Simulation summary

FrAmPo2 (space group R-3m)
functional: r²SCAN+rVV10
N(EF) with SOC: 0.88 per eV per atom

Ta6FeRu5 (space group Immm)
functional: DFT-r2SCAN
N(EF) with SOC: 0.74 per eV per atom
cohesive energy per atom with spin-orbit coupling (SOC): 7.02 eV atom⁻¹

LaRhPtIn2 (space group P4/nmm)
functional: DFT-r2SCAN
N(EF) with SOC: 0.53 per eV per atom

Ca2Au3Sb (space group Pmm2)
functional: DFT-r2SCAN
N(EF) with SOC: 0.35 per eV per atom

MgIr4 (space group I4/m)
functional: DFT-r2SCAN
N(EF) with SOC: 0.59 per eV per atom
cohesive energy per atom with spin-orbit coupling (SOC): 5.61 eV atom⁻¹

Mg2ScHf3N6 (space group C2/m)
functional: DFT-r2SCAN
N(EF) with SOC: 0.11 per eV per atom
cohesive energy per atom with spin-orbit coupling (SOC): 6.33 eV atom⁻¹

InGa2SnS6 (space group C2/c)
functional: DFT-r2SCAN
N(EF) with SOC: 0.22 per eV per atom

TaCrCo (space group Amm2)
functional: DFT-r2SCAN
N(EF) with SOC: 0.97 per eV per atom
cohesive energy per atom with spin-orbit coupling (SOC): 5.24 eV atom⁻¹